Simulation summary

With PBEsol, we obtain for the band of the rock of CH3 bonded to N (mixed with the rock of CH3 bonded to C; the lower in wavenumber of 2 such; 4 modes per cell) at the reacting site after the step O-H* + O-Hf(NEtMe)3* → (O)2Hf(NEtMe)2* + HNEtMe (earlier: Hf(NEtMe)4 binds at O-H and loses NEtMe as HNEtMe) on amorphous SiO₂ surface with 4.1 OH groups per nm² (simulation cell of 1.5 nm²) (remark: not checked against measurements; one small patch, and a learned potential made the glass; the product may have lower forms; rough, from few k-points) a sum of the two in-plane components of the infrared intensity per cell of 7.4 km/mol.

With PBEsol, we obtain for the band of the bend of SiH bonded to Ge and two Si (2 modes per cell) at the reacting site after the step H* + H* → H2(g) (at two bonded surface atoms (Ge-H and Ge-H)) on Si(110) with a chemisorbed hydrogen overlayer (simulation cell of 1.3 nm²) (remark: not checked against measurements; the product may have lower forms; rough, from few k-points) a sum of the two in-plane components of the infrared intensity per cell of 510 km/mol.